Simulation summary

Within r2SCAN with HSE06's shift, non-crystalline Te₆₆S₂₉Ag₅ (remark: a learned potential made the glass) is found to have a RI at 1550 nm of 4.425.

non-crystalline Te₄₅Se₂₉Ge₂₆ was studied in r2SCAN with HSE06's shift (remark: a learned potential made the glass), where its RI at 1550 nm equals 3.448.

non-crystalline Se₃₉Ge₃₁Te₁₇Sb₁₃ was studied in r2SCAN with HSE06's shift (remark: a learned potential made the glass), where its RI at 1550 nm equals 3.631.

Within r2SCAN with HSE06's shift, non-crystalline S₆₀Te₃₅Ge₅ (remark: a learned potential made the glass) is found to have a RI at 1550 nm of 3.169.